Calculated properties

| formula | symmetry | case | lab value | theory | remark | result |
|---|---|---|---|---|---|---|
| SnSi5 | I-4m2 | +1.5% biaxial strain in the (001) plane | - | GGA-PBEsol | doubtful: the gap is so narrow that the bands may be crossed or inverted | calculated band gap 0.1 eV |
| Zn2STe | R3m | - | ZnS0.5Te0.5 (alloy): band gap = 2.36 eV | PBE+D3(BJ) | - | calculated band gap 0.4 eV |
| zinc-blende BeSe | F-43m | - | - | GGA-PBEsol | - | elastic stiffness constant C44 67.70 GPa; Hill-averaged Poisson ratio 0.226; isotropic aggregate V_P 5.932 km/s; transverse elastic wave velocity in the polycrystal 3.531 km/s; θ_D from the mean sound velocity 454.3 K |
| zinc-blende AlP | F-43m | +2.4% shear strain between [110] and [001] | - | GFN1-xTB (tight binding) | - | elastic strain energy 1.865 meV atom⁻¹; shear stress 1.166 GPa |
| MgO | Fm-3m | +1.6% uniaxial strain along [001], other dimensions held | - | GGA-PBEsol | - | mean nearest-neighbour distance 2.105 Å; min. O–1NN distance 2.105 Å; d_max from O to its first coordination shell 2.139 Å |
| rorisite (CaFCl) | P4/nmm | - | - | optB88-vdW | doubtful | hole effective mass (harmonic mean over directions) 1.592 m0 |
| cubic perovskite CsCdBr3 | - | - | - | PW91 | doubtful | hole effective mass (harmonic mean over directions) 1.206 m0 |
| Pt3Cd | Pm-3m | - | - | r²SCAN | doubtful | ρ_calc 18.05 g cm⁻³ |